Calculated properties

Within SCAN+rVV10, ordered SrS<sub>0.75</sub>Se<sub>0.25</sub> (Pm-3m) is found to have a direction-averaged hole mass m<sub>h</sub> (harmonic mean) of 0.518 mₑ. AgBSe<sub>2</sub> (Cc) was studied in DFT (LDA), where its direction-averaged hole mass m<sub>h</sub> (harmonic mean) equals 0.693 mₑ. Within DFT (r2SCAN), SnThNa<sub>2</sub>S<sub>4</sub> (P2/m) is found to have a direction-averaged hole mass m<sub>h</sub> (harmonic mean) of 0.774 mₑ. Within PBEsol+U+SOC, β-Co<sub>2</sub>As<sub>2</sub>O<sub>7</sub> (remark: doubtful) is found to have a direction-averaged hole mass m<sub>h</sub> (harmonic mean) of 3.022 mₑ. Within DFT (r2SCAN), SnLiCsBr<sub>2</sub>Cl<sub>4</sub> (C2) (remark: doubtful) is found to have a direction-averaged hole mass m<sub>h</sub> (harmonic mean) of 5.774 mₑ. Within r²SCAN+D3(BJ)-ATM, NaSbTi<sub>2</sub>O<sub>6</sub> (C2/m) is found to have a direction-averaged hole mass m<sub>h</sub> (harmonic mean) of 1.303 mₑ. Within LMBJ, Al<sub>6</sub>AsP<sub>3</sub>Sb<sub>2</sub> (P1) is found to have a direction-averaged hole mass m<sub>h</sub> (harmonic mean) of 0.440 mₑ. AlAg<sub>2</sub>BSe<sub>4</sub> (I-4) was studied in DFT (LDA) (remark: doubtful), where its direction-averaged hole mass m<sub>h</sub> (harmonic mean) equals 0.696 mₑ.